Simulation summary

According to GFN1-xTB (tight binding), tungsten molybdenum selenide (WMoSe₄) in P6̄m2, no. 187 ((0001) plane strained biaxially by +2.4%, remaining dimensions unchanged) has a CBM effective mass of 0.93 m_0.
At the DFT (r2SCAN) level, GeSiN2O in P21 (+0.75% biaxial strain in the (100) plane) shows a CBM effective mass of 0.42 m_0.
At the optB88-vdW level, Sc2TiSiO7 in Cm (+1% uniaxial strain along [100], other dimensions held) (remark: doubtful) shows a CBM effective mass of 3.07 m_0.
According to WC, BaSnTi2O6 in P4mm has a CBM effective mass of 0.85 m_0.
At the DFT (LDA) level, Zn2SSe in P3m1 (+2.25% biaxial strain in the (0001) plane) shows a CBM effective mass of 0.14 m_0.
According to DFT (PBE), lead zirconate (PbZrO₃) in P4mm, no. 99 has a CBM effective mass of 0.32 m_0.
According to PBEsol+U, MgHgZnTe3 in Imm2 has a CBM effective mass of 0.07 m_0.
According to DFT (LDA), lead titanium tin oxide (Pb₂TiSnO₆) in Pmm2, no. 25 (-1.5% (001) biaxial strain) (remark: doubtful) has a CBM effective mass of 0.72 m_0.
At the mBJ level, strontium scandium hafnium oxide (SrSc₂HfO₆) in P4/mmm, no. 123 shows a CBM effective mass of 0.86 m_0.
At the DFT (r2SCAN) level, CsSbP2O8 in P-3 (-0.8% uniaxial strain along [0001]) shows a CBM effective mass of 1.05 m_0.
According to PBE+U, CuAuBrI in Pmm2, no. 25 has a CBM effective mass of 0.10 m_0.
According to DFT (PBE), scandium indium aluminum nitride (ScInAl₂N₄) in P2/m, no. 10 (remark: doubtful) has a CBM effective mass of 0.55 m_0.
At the PBEsol+U level, Mg3Sn2O5 in I4/mmm shows a CBM effective mass of 0.27 m_0.
At the DFT (PBEsol) level, Sr2TiSnO6 in I4/m shows a CBM effective mass of 0.63 m_0.
According to DFT (PBE), Ti₂N₂O in Cmc2₁, no. 36 (+1.5% uniaxial deformation along [100], cell otherwise fixed) (remark: doubtful: the k-points may have missed a band edge, or a crossing of bands) has a CBM effective mass of 0.97 m_0.
According to rVV10, α-beryllium chloride in Ibam, no. 72 (+3.6% (001) biaxial strain) has a CBM effective mass of 0.43 m_0.
According to DFT (r2SCAN), barium zirconium titanium oxide (Ba₃ZrTi₂O₉) in P4mm, no. 99 has a CBM effective mass of 0.71 m_0.
According to DFT (LDA), Os₄GeSi₃ in R3, no. 146 (-1.5% (112̄0) biaxial strain) (remark: doubtful) has a CBM effective mass of 1.20 m_0.
According to DFT (LDA), CaZrO₂I₂ in P4mm, no. 99 (under an applied pressure of 1 GPa) has a CBM effective mass of 0.68 m_0.
According to DFT (LDA), rubidium sodium sulfide (RbNa₅S₆) in Amm2, no. 38 (+1.5% (010) biaxial strain) has a CBM effective mass of 0.35 m_0.
According to DFT (PBE), Ga₂AlPAs₂ in I4̄m2, no. 119 has a CBM effective mass of 0.09 m_0.
At the rev-vdW-DF2 level, thallium gallium oxide (TlGaO₂) in P4mm, no. 99 shows a CBM effective mass of 0.25 m_0.
At the PBE+D3(BJ) level, zirconium tetrachloride (ZrCl₄) in P2/c, no. 13 (under +1.2% shear between [001] and [010]) (remark: doubtful) shows a CBM effective mass of 3.06 m_0.
According to DFT (PBEsol), NaBBr₄ in Cmcm, no. 63 has a CBM effective mass of 0.38 m_0.
At the DFT (LDA) level, Sc2GaAlO6 in P-6m2 (at 16 GPa) shows a CBM effective mass of 0.63 m_0.
According to DFT (LDA), Cd₂ZnSeTe₂ in Imm2, no. 44 ((100) plane strained biaxially by +3%, remaining dimensions unchanged) (remark: doubtful: the gap is so narrow that the bands may be inverted) has a CBM effective mass of 0.04 m_0.
According to DFT (LDA), lithium orthotellurate (Li₆TeO₆) in R3̄, no. 148 (+3.6% (0001) biaxial strain) has a CBM effective mass of 0.71 m_0.
At the DFT (PBEsol) level, Zn8S2Se3Te3 in Pm (-1.5% biaxial strain in the (001) plane) (remark: doubtful: the gap is so narrow that the bands may be inverted) shows a CBM effective mass of 0.07 m_0.
At the DFT (PBEsol) level, Mg2SnZnO4 in I4mm (at 6 GPa) shows a CBM effective mass of 0.31 m_0.
At the DFT (LDA) level, B₅P₂As₂Sb in Imm2, no. 44 shows a CBM effective mass of 0.33 m_0.
According to DFT (PBEsol), O3-sodium cobalt oxide in R3̄m, no. 166 has a CBM effective mass of 1.06 m_0.
According to DFT (PBE), PbGeSiO₆ in P2, no. 3 has a CBM effective mass of 0.65 m_0.